| Crystal | Symmetry | System | Method | Remark | Defect formation energy [eV] |
|---|---|---|---|---|---|
| cubic Rb2SbCl6 | Fm-3m | neutral chlorine vacancy (V_Cl), pure-element reservoirs, 36-atom supercell | DFT-r2SCAN | - | 1.02 |
| orthorhombic ScNbH2 | Pmmm | neutral niobium-on-scandium antisite defect (Nb_Sc), pure-element reservoirs, 32-atom supercell | PET-OMAD-S (machine-learned potential) | - | 0.77 |
| InGa2Al3N6 | P3m1 | neutral Al interstitial, 48-atom cell, from the pure elements | DFT-PBEsol | doubtful: it includes the strain energy of another functional's geometry | 5.43 |
| TiNbCo4 | F-43m | neutral Ti-on-Co antisite, 24-atom cell, from the pure elements | DFT-r2SCAN | doubtful: it includes the strain energy of another functional's geometry | -0.13 |
| GaAl2BN4 | Pm | neutral N vacancy (next to 4 Al), 32-atom cell, from the pure elements | rev-vdW-DF2 | - | 5.54 |
| trigonal GaAl5Sb6 | P3m1 | neutral antimony vacancy (V_Sb) (site 4 of 6), pure-element reservoirs, 48-atom supercell | PET-OMat-S+D3(BJ) (machine-learned potential) | - | 2.80 |
| Al6As2PSb3 | P31m | neutral As vacancy, 36-atom cell, from the pure elements | DFT-PBEsol | doubtful | 3.21 |
| BeTiNi2 | P4/mmm | neutral Be-on-Ni antisite, 32-atom cell, from the pure elements | PET-OMat-S (machine-learned potential) | - | 0.70 |
| rhombohedral InGaAl2O6 | R3 | neutral oxygen interstitial (O_i), pure-element reservoirs, 40-atom supercell | SevenNet-0 (machine-learned potential) | - | 2.28 |
| SnSi4C5 | R3m | neutral Si-on-Sn antisite, 40-atom cell, from the pure elements | DFT (LDA) | - | -3.21 |
| orthorhombic Tl5RbCl5Br | Pmmm | neutral chlorine vacancy (V_Cl) (site 1 of 3), pure-element reservoirs, 24-atom supercell | PET-OMat-S (machine-learned potential) | - | 3.26 |
| trigonal InGa3TeSe3 | P3m1 | neutral gallium vacancy (V_Ga) (next to 1 Ga and 3 Se), -0.75% biaxial strain in the (0001) plane of the ordered structure, 32-atom supercell, referenced to the pure elements | r²SCAN+D4 | doubtful: it includes the strain energy of another functional's geometry | 1.60 |